{"compound": "ZnHg3Cd4S8", "space_group": "Pm, No. 6", "system": "neutral Hg vacancy (site 1 of 3), 32-atom cell, from the pure elements", "method": "r2SCAN meta-GGA", "formation energy [eV]": 2.9}
{"compound": "InPd14Zr", "space_group": "P4/mmm, No. 123", "system": "neutral Pd vacancy (site 1 of 5), 32-atom cell, from the pure elements", "method": "DFT (PBEsol)", "formation energy [eV]": 1.7}
{"compound": "GaAlP2", "space_group": "P2/m", "system": "neutral P vacancy (next to 2 Al, 1 Ga and 1 P), 48-atom cell, from the pure elements", "method": "DFT-LDA", "remark": "doubtful: it includes the strain energy of another functional's geometry", "formation energy [eV]": 2.6}
{"compound": "Ti2PdSi2", "space_group": "P4/mbm", "system": "neutral Si vacancy, 30-atom cell, from the pure elements", "method": "HSE06 hybrid DFT", "remark": "doubtful: it includes the strain energy of another functional's geometry", "formation energy [eV]": 2.8}
{"compound": "ReZrSe4", "space_group": "P-1, No. 2", "system": "neutral Zr on the Re site, 36-atom cell, from the pure elements", "method": "optB88-vdW", "remark": "doubtful: it includes the strain energy of another functional's geometry", "formation energy [eV]": -3.2}
{"compound": "Zn3AuPd2", "space_group": "P4/mmm, No. 123", "system": "neutral Au on the Pd site, 24-atom cell, from the pure elements", "method": "DFT (PBEsol)", "formation energy [eV]": 0.8}
{"compound": "TaTiVO6", "space_group": "P4_2nm, No. 102", "system": "neutral Ti on the vanadium site, 36-atom cell, from the pure elements", "method": "r2SCAN meta-GGA", "formation energy [eV]": -1.6}
{"compound": "Ba2YB2O6Cl", "space_group": "P21/m", "system": "neutral Ba vacancy (15-fold site), 48-atom cell, from the pure elements", "method": "r2SCAN meta-GGA", "formation energy [eV]": 10.0}
{"compound": "ordered GaP0.75As0.25", "space_group": "Cc, No. 9", "system": "neutral Ga on the P site (site 1 of 3), 32-atom cell, from the pure elements", "method": "DFT-LDA", "remark": "doubtful: it includes the strain energy of another functional's geometry", "formation energy [eV]": 1.8}
{"compound": "Ti2Hf3S4Se6", "system": "neutral Hf on the Ti site (next to 4 S and 2 Se) in a sheet, 30-atom cell, from the pure elements", "method": "r²SCAN+SOC", "remark": "doubtful: it includes the strain energy of another functional's geometry", "formation energy [eV]": -0.9}
{"compound": "Ga4NAs3", "space_group": "Amm2, No. 38", "system": "neutral Ga vacancy (next to 2 N), 32-atom cell, from the pure elements", "method": "DFT (PBEsol)", "formation energy [eV]": 1.5}
{"compound": "PbTe2", "space_group": "Pa-3, No. 205", "system": "neutral Pb on the Te site, 24-atom cell, Pb-rich", "method": "MACE-MPA-0 (machine-learned potential)", "formation energy [eV]": 0.3}
{"compound": "W2InCuO8", "space_group": "P2, No. 3", "system": "neutral O vacancy (site 2 of 4), 24-atom cell, from the pure elements", "method": "DFT (PBEsol)", "formation energy [eV]": 4.9}
{"compound": "AlGa5P2Sb4", "space_group": "P1, No. 1", "system": "neutral Ga vacancy (site 2 of 3), 24-atom cell, from the pure elements", "method": "WC", "remark": "doubtful: it includes the strain energy of another functional's geometry", "formation energy [eV]": 2.5}
{"compound": "Co3IrRu3Ta", "space_group": "P-4m2, No. 115", "system": "neutral Ir vacancy, 32-atom cell, from the pure elements", "method": "HSE06 hybrid DFT", "remark": "doubtful: it includes the strain energy of another functional's geometry", "formation energy [eV]": 3.1}
{"compound": "Hf2TiS2Se4", "space_group": "P-3m1", "system": "neutral S vacancy, 36-atom cell, from the pure elements", "method": "rVV10", "formation energy [eV]": 2.3}
{"compound": "InAg4Sc5", "space_group": "P4/mmm, No. 123", "system": "neutral Ag vacancy (site 2 of 2), 40-atom cell, from the pure elements", "method": "PET-OMat-S (machine-learned potential)", "formation energy [eV]": 1.5}
{"compound": "ordered PbS0.8Te0.2", "space_group": "Immm, No. 71", "system": "neutral Pb vacancy (site 1 of 3), 30-atom cell, from the pure elements", "method": "PET-MAD-S 1.6 (machine-learned potential)", "formation energy [eV]": 1.4}
{"compound": "Al4Ru5Ta", "space_group": "P-1, No. 2", "system": "neutral Al vacancy (site 1 of 2), 30-atom cell, from the pure elements", "method": "r2SCAN meta-GGA", "formation energy [eV]": 5.0}
{"compound": "Au2PtY", "space_group": "I-4m2, No. 119", "system": "neutral Pt vacancy, 36-atom cell, from the pure elements", "method": "SOGGA", "remark": "doubtful: it includes the strain energy of another functional's geometry", "formation energy [eV]": 1.6}
{"compound": "Au3RhHf2", "space_group": "P4mm, No. 99", "system": "neutral Rh on the Au site (next to 5 Au and 5 Hf), 24-atom cell, from the pure elements", "method": "SCAN", "remark": "doubtful: it includes the strain energy of another functional's geometry", "formation energy [eV]": -0.4}
{"compound": "Cu3Au2Pt", "space_group": "C2/m, No. 12", "system": "neutral interstitial O atom, 36-atom cell, from the pure elements", "method": "r²SCAN+D3(BJ)-ATM", "remark": "doubtful: it includes the strain energy of another functional's geometry", "formation energy [eV]": 0.7}
{"compound": "ZnTi3O", "space_group": "Cmcm, No. 63", "system": "neutral O vacancy, 30-atom cell, from the pure elements", "method": "HSE06 hybrid DFT", "remark": "doubtful: it includes the strain energy of another functional's geometry", "formation energy [eV]": 5.9}
{"compound": "Ga7N2P2As3", "space_group": "P1", "system": "neutral Ga vacancy (site 4 of 7), 28-atom cell, from the pure elements", "method": "PBEsol+D3(BJ)", "remark": "doubtful: it includes the strain energy of another functional's geometry", "formation energy [eV]": 3.2}
{"compound": "Sn2BaTe3", "space_group": "Pmc2_1, No. 26", "system": "neutral Sn on the Te site (next to 2 Ba and 4 Sn), 24-atom cell, from the pure elements", "method": "r2SCAN meta-GGA", "formation energy [eV]": 2.3}
{"compound": "AlZnY2", "space_group": "P4/mmm, No. 123", "system": "neutral interstitial H atom, 32-atom cell, from the pure elements", "method": "HSE06 hybrid DFT", "remark": "doubtful: it includes the strain energy of another functional's geometry", "formation energy [eV]": -0.3}
{"compound": "NaAuS2O8", "space_group": "P21/c", "system": "neutral S interstitial, 48-atom cell, from the pure elements", "method": "r²SCAN+rVV10", "remark": "doubtful: it includes the strain energy of another functional's geometry", "formation energy [eV]": 1.4}
{"compound": "SnIn2MnO6", "space_group": "R3, No. 146", "system": "neutral interstitial H atom, 40-atom cell, from the pure elements", "method": "DFT (PBEsol)", "formation energy [eV]": 0.7}
{"compound": "MoSiC2", "space_group": "P-4m2", "system": "neutral C vacancy, 32-atom cell, from the pure elements", "method": "PET-OMAD-S (machine-learned potential)", "formation energy [eV]": 0.6}
{"compound": "rock-salt ScN", "space_group": "Fm-3m", "system": "neutral Sc vacancy, 32-atom cell, Sc-rich", "method": "MACE-MPA-0 (machine-learned potential)", "formation energy [eV]": 8.5}
{"compound": "PdRb2Cl3I", "space_group": "Amm2, No. 38", "system": "neutral interstitial Rb, 28-atom cell, from the pure elements", "method": "r2SCAN meta-GGA", "formation energy [eV]": -1.9}
{"compound": "AlTi3", "space_group": "I4/mmm, No. 139", "system": "neutral Al vacancy, 36-atom cell, Ti-rich", "method": "DFT (PBEsol)", "formation energy [eV]": 2.3}